Calculated properties

1. trigonal HfVPtSe6 (hafnium vanadium platinum selenide) (P3m1, trigonal), +2% biaxial strain in the (11-20) plane: PBE DOS within ~0.2 eV of E_F 0.311 states/eV per atom, spin polarisation near the Fermi level 64.70 %, maximum site-projected spin moment 1.858 Bohr magnetons
2. cubic NiSiC (F-43m, cubic): RPBE DOS within ~0.2 eV of E_F 0.288 states/eV per atom, mean carrier speed at the Fermi energy 4.814 10⁵ m/s
3. hexagonal WNbP2Br2 (P-6m2, hexagonal), -1.6% biaxial strain in the (0001) plane: r2SCAN+rVV10 DOS within ~0.2 eV of E_F 0.692 states/eV per atom
4. VNbO4 (Cmmm): vdW-DF-C09 DOS within ~0.2 eV of E_F 0.588 states/eV per atom, spin polarisation near the Fermi level 83.81 %, maximum site-projected spin moment 1.562 Bohr magnetons
5. orthorhombic SrTaNb2O6 (strontium tantalum niobium oxide) (Amm2, orthorhombic), -1.6% uniaxial strain along [001]: LDA DOS within ~0.2 eV of E_F 0.322 states/eV per atom, strain energy 3.022 meV atom⁻¹, longitudinal stress in uniaxial tension (+) or compression (−) -4.606 GPa
6. rhombohedral MnBO3 (R-3c, rhombohedral): PBE DOS within ~0.2 eV of E_F 0.244 states/eV per atom, spin polarisation near the Fermi level 100 %, maximum site-projected spin moment 3.772 Bohr magnetons
7. cubic NdSe (neodymium monoselenide) (Fm-3m, cubic), on the lattice of NdTe: PBE DOS within ~0.2 eV of E_F 2.825 states/eV per atom, mean carrier speed at the Fermi energy 0.779 10⁵ m/s, spin polarisation near the Fermi level 91.61 %, maximum site-projected spin moment 3.373 Bohr magnetons; vs experiment: unstrained NdSe (cubic, Fm-3m): ordered moment = 1.57 μB (for Nd, 4.2 K)
8. AuAgPb3 (C2): PBE DOS within ~0.2 eV of E_F 0.436 states/eV per atom
9. trigonal GeVCSn (P3m1, trigonal): r2SCAN+rVV10 (remark: not the ground state) DOS within ~0.2 eV of E_F 0.566 states/eV per atom, mean carrier speed at the Fermi energy 3.370 10⁵ m/s, spin polarisation near the Fermi level 21.91 %, maximum site-projected spin moment 1.553 Bohr magnetons
10. rhombohedral CrTiCN (R3m, rhombohedral), +2% biaxial strain in the (0001) plane: PBEsol (remark: not the ground state) DOS within ~0.2 eV of E_F 0.653 states/eV per atom, mean carrier speed at the Fermi energy 2.759 10⁵ m/s, spin polarisation near the Fermi level 42.93 %, maximum site-projected spin moment 1.886 Bohr magnetons, strain energy 9.316 meV atom⁻¹, mean in-plane normal stress in the tension-positive convention 9.183 GPa
11. monoclinic Ni-Sn-Bi compound Ni3Sn2Bi2 (Cm, monoclinic), at 9 GPa: r2SCAN DOS within ~0.2 eV of E_F 0.372 states/eV per atom
12. rock-salt tantalum mononitride: LDA (remark: doubtful) DOS within ~0.2 eV of E_F 0.354 states/eV per atom
13. tetragonal IrO2 (iridium dioxide) (P42/mnm, tetragonal), +2% biaxial strain in the (110) plane, other dimensions held: PBEsol DOS within ~0.2 eV of E_F 0.514 states/eV per atom, strain energy 19.83 meV atom⁻¹, mean in-plane normal stress in the tension-positive convention 14.63 GPa
14. Ir2PtNiSi4 (Pm), -1.2% biaxial strain in the (100) plane: PW91 DOS within ~0.2 eV of E_F 0.229 states/eV per atom
15. monoclinic W-Mo compound WMo2 (C2/m, monoclinic), -2% biaxial strain in the (001) plane: RPBE DOS within ~0.2 eV of E_F 0.532 states/eV per atom
16. In2Te3, sheet: revPBE DOS within ~0.2 eV of E_F 0.360 states/eV per atom